Simulation summary

Formula; Symmetry; Case; Theory; Mean nearest-neighbor separation [Å]; Average distance from the Sn site to its 4 nearest neighbors [Å]
SnSi2; P-3m1, No. 164; with the lattice vectors of GeSi2; DFT-r2SCAN; 2.336; 2.572